First-principles data

Task: estimate the r2SCAN meta-GGA result for Y2CoAl4Ge2 (yttrium cobalt aluminum germanide) in I4/mmm.
Answer: calculated electronic band gap 0.00 eV

Q: What does r2SCAN meta-GGA give for an intermetallic Pt4Zn3Ga(100) slab in I4/mmm (6.0 Å thick film)?
A: The WF is 4.70 eV.

Task: estimate the PBEsol+DMFT result for a neutral Sb vacancy in VFeSb in P63/mmc (36-atom cell).
Answer: maximum long-time d-shell magnetic moment in the paramagnetic phase 1.876 μ_B and maximum instantaneous local moment of a d shell 2.336 μ_B

Task: estimate the DFT (PBEsol) result for Sc3HfO6 (scandium hafnium oxide) in P2_1/m.
Answer: formation energy from the elements -3.47 eV/atom

Task: estimate the MS0 result for the (100) surface of ScIn2AlN4 in I-4 (12.0 Å film) (remark: doubtful: it includes the strain energy of another functional's geometry).
Answer: γ_surf 2.90 J m-2

Task: estimate the HSE06 hybrid DFT result for an intermetallic Ba6IrPt(11-20) slab in R-3 (11.4 Å thick film).
Answer: WF 2.22 eV

Q: What does r2SCAN meta-GGA give for Yb3InC (ytterbium indium carbide) in Pm-3m (remark: doubtful)?
A: The lattice parameter a is 4.890 Å.

Q: What does PET-OMat-S (machine-learned potential) give for a neutral lanthanum-on-aluminum antisite defect in intermetallic MgLa2Al in P4/mmm (32 atoms per supercell, pure elements as reference)?
A: The formation enthalpy is 1.14 eV.